DFT results

TS3 for W–O cleavage by HF in the WO$_{3}$ cluster model WO$_{2}$(OH)-OWO$_{2}$OH in aqueous solution, 6 further explicit waters, etchant at 1 mol/L, a path on which the metal first binds the new group; at this point: W-O breaks; B3LYP-D4/C-PCM; distance between the central W and the leaving O: 3.295 Å; imaginary frequency magnitude: 52 cm^-1